DFT results

Within r2SCAN, rock-salt InN is found to have a net magnetic moment μ of 0.0 μB per atom. Within r2SCAN, beta-CdP2 is found to have a net magnetic moment μ of 0.0 μB per atom. K18Ni10Sn11O40 (P1, no. 1) was studied in r2SCAN+U (remark: the magnetic order is undecided), where its net magnetic moment μ equals 0.0 μB per atom. NaLiBe3O4 (I4/m, no. 87) was studied in r2SCAN, where its net magnetic moment μ equals 0.0 μB per atom. Li2Zn11Ni9Mn2O24 (P-3m1) was studied in r2SCAN+U (remark: the magnetic order is undecided), where its net magnetic moment μ equals 0.0 μB per atom. Within r2SCAN+rVV10, Sn2GeN4 (Fd-3m, no. 227) is found to have a net magnetic moment μ of 0.0 μB per atom. Within r2SCAN+rVV10, MgInAlSnSb4 (P222, no. 16) is found to have a net magnetic moment μ of 0.0 μB per atom. Within r2SCAN, Li2Mg3SnP4 (P-3m1, no. 164) is found to have a net magnetic moment μ of 0.0 μB per atom. Ba4Cu3Si5 (R3) was studied in vdW-DF-cx, where its net magnetic moment μ equals 0.0 μB per atom. Within r2SCAN, NaAl2O2N (P6_3/mmc, no. 194) is found to have a net magnetic moment μ of 0.0 μB per atom. LiNi6Ga5O16 (C2, no. 5) was studied in r2SCAN, where its net magnetic moment μ equals 0.0 μB per atom. V14Mo14O76Se (R3, no. 146) was studied in r2SCAN+rVV10, where its net magnetic moment μ equals 0.0 μB per atom. Ca2OTe (P4/nmm) was studied in r2SCAN, where its net magnetic moment μ equals 0.0 μB per atom. LiMgAl3P4 (Pmn21) was studied in r2SCAN, where its net magnetic moment μ equals 0.0 μB per atom. anhydrite (CaSO4) (Cmcm, no. 63) was studied in r2SCAN+rVV10, where its net magnetic moment μ equals 0.0 μB per atom. AgPd7O12 (P2/m, no. 10) was studied in r2SCAN, where its net magnetic moment μ equals 0.0 μB per atom. Cu5InSi2Se8 (C2, no. 5) was studied in r2SCANh, where its net magnetic moment μ equals 0.0 μB per atom. RbKBa5Nb8O26 (Imm2) was studied in r2SCAN, where its net magnetic moment μ equals 0.0 μB per atom. SrZnSn2O6 (P4_2/nmc, no. 137) was studied in r2SCAN+rVV10, where its net magnetic moment μ equals 0.0 μB per atom. Within r2SCAN, RaSi5PN9 (Cm) is found to have a net magnetic moment μ of 0.0 μB per atom. Within r2SCAN, Cd4PoSe3 (I-42m) is found to have a net magnetic moment μ of 0.0 μB per atom. Co5Ge (P4/mmm, no. 123) was studied in r2SCAN, where its net magnetic moment μ equals 1.4 μB per atom. Within r2SCAN, Ba5In2NbO10 (P4/mmm, no. 123) is found to have a net magnetic moment μ of 0.0 μB per atom. Within r2SCAN, NiHf6Te8 (R-3) is found to have a net magnetic moment μ of 0.0 μB per atom. Sr4Sb2Te (I-42d) was studied in r2SCAN+rVV10, where its net magnetic moment μ equals 0.0 μB per atom. Within r2SCAN, Cr3SnN (P-4m2, no. 115) (remark: the magnetic order is undecided) is found to have a net magnetic moment μ of 0.0 μB per atom. Y2WN2 (P4/nmm, no. 129) was studied in r2SCAN, where its net magnetic moment μ equals 0.0 μB per atom. Within r2SCAN, BiTi2O4 (C2/m, no. 12) is found to have a net magnetic moment μ of 0.0 μB per atom. Cu3Zn2TaO6 (C2/m, no. 12) was studied in HSEsol, where its net magnetic moment μ equals 0.0 μB per atom. SrAlGeH (P3m1, no. 156) was studied in r2SCAN, where its net magnetic moment μ equals 0.0 μB per atom. Within HSE06, Mg3HfSn4I18 (P3) is found to have a net magnetic moment μ of 0.0 μB per atom. TaNi5Be2 (P4/mmm, no. 123) was studied in r2SCAN, where its net magnetic moment μ equals 0.0 μB per atom.